First-principles data

According to r2SCAN meta-GGA, ordered GaP0.75As0.25 in R3m, #160 (remark: doubtful) has a m_e* of 0.31 mₑ.
At the MS1 level, TlSbF6 in R-3, #148 shows a m_e* of 1.00 mₑ.
According to N12, Sc2ZnGeN4 in I-42m, #121 has a m_e* of 0.33 mₑ.
According to rev-vdW-DF2, W3S2Se4 in P3m1, #156 has a m_e* of 0.43 mₑ.
At the M06-SX level, ZnSnMg2O4 in P2/m, #10 shows a m_e* of 0.42 mₑ.
At the HSE06 hybrid DFT level, BiLuC3N6 in R3, #146 shows a m_e* of 1.15 mₑ.
According to r2SCAN+rVV10, Ba5Se2I6 in C2/m has a m_e* of 0.83 mₑ.
At the DFT (PBEsol) level, HfCa3GeO7 in I4mm, #107 shows a m_e* of 0.53 mₑ.
According to vdW-DF-cx, NaHCl2 in Pnnm (+4.5% uniaxial strain along [010], other dimensions held) has a m_e* of 0.44 mₑ.
At the r2SCAN meta-GGA level, K2Cs4SbP in P-6m2, #187 shows a m_e* of 0.20 mₑ.
At the HSE06 hybrid DFT level, CsBrF6 in R-3m (+1.5% uniaxial strain along [0001]) (remark: doubtful) shows a m_e* of 2.44 mₑ.
At the DFT-LDA level, C5H9NO6S in P-1, #2 (+3% axial strain along [001] at fixed cross-section) (remark: doubtful) shows a m_e* of 6.30 mₑ.
At the PBEsol+D3 level, CBrAs in R3m, #160 (remark: doubtful) shows a m_e* of 1.87 mₑ.
According to SG4, 36H-SiC in P3m1, #156 (biaxially strained by -2.25% in the (0001) plane, cell otherwise fixed) has a m_e* of 0.52 mₑ. Experiment gives unstrained SiC (phase not stated) an electron mass of 0.6 m_e (mean value).
At the r2SCAN+SOC level, SrPb2Te3 in P-3m1 shows a m_e* of 0.13 mₑ.
According to HSE06 hybrid DFT, TaK3SeTe3 in R3m, #160 (-1% axial strain in the [0001] direction) has a m_e* of 0.98 mₑ.